Formula  System  Functional  Result
gaseous SbH2Ph  name: dihydrido(phenyl)antimony  ωB97X-D3(BJ)  Sb-H distance (center to ligand) 1.705 Å; Sb-C distance (center to ligand) 2.130 Å; C-Sb-H angle 95 degrees; H-Sb-H angle 92 degrees
gaseous SbH2(SMe)  name: dihydrido(methanethiolato)antimony  ωB97X-D3(BJ)  Sb-H distance (center to ligand) 1.706 Å; Sb-S distance 2.385 Å; H-Sb-H angle 91 degrees; H-Sb-S angle 95 degrees
gaseous SbH2(OiPr)  -  PBE0-D3(BJ)  Sb-H distance (centre to ligand) 1.724 Å; Sb-O distance (centre to ligand) 1.957 Å; intrinsic atomic orbital charge on the central Sb 0.72 e; Bader charge on the central Sb 1.32 e
gaseous SbH2Me  name: dihydrido(methyl)antimony  ωB97X-D3(BJ)  Sb-H distance (center to ligand) 1.703 Å; Sb-C distance 2.150 Å; C-Sb-H angle 95 degrees; H-Sb-H angle 92 degrees
gaseous SbH2(iBu)  -  PBE0-D3(BJ)  Sb-H distance (centre to ligand) 1.711 Å; Sb-C distance (centre to ligand) 2.173 Å; intrinsic atomic orbital charge on the central Sb 0.39 e; Bader charge on the central Sb 0.98 e
gaseous SbH2(iPr)  name: dihydrido(isopropyl)antimony  ωB97X-D3(BJ)  Sb-H distance (center to ligand) 1.707 Å; Sb-C distance (center to ligand) 2.158 Å; smallest C-Sb-H angle 94 degrees; largest C-Sb-H angle 95 degrees; H-Sb-H angle 92 degrees
gaseous SbHCl2  name: dichlorohydridoantimony  ωB97X-D3(BJ)  Sb-H distance 1.705 Å; Sb-Cl distance (center to ligand) 2.330 Å; Cl-Sb-Cl angle 98 degrees; Cl-Sb-H angle 93 degrees
gaseous SbH2Br  -  PBE0-D3(BJ)  Sb-H distance (centre to ligand) 1.712 Å; Sb-Br distance (centre to ligand) 2.512 Å; intrinsic atomic orbital charge on the central Sb 0.50 e; Bader charge on the central Sb 1.12 e
gaseous SbH2(NH2)⁺  doublet, cation of: amidodihydridoantimony  ωB97X-D3(BJ)  Sb-H distance (center to ligand) 1.682 Å; Sb-N distance 1.966 Å; H-Sb-H angle 107 degrees; H-Sb-N angle 101 degrees
gaseous SbH2Cl  -  PBE0-D3(BJ)  Sb-H distance (centre to ligand) 1.713 Å; Sb-Cl distance (centre to ligand) 2.357 Å; intrinsic atomic orbital charge on the central Sb 0.58 e; Bader charge on the central Sb 1.20 e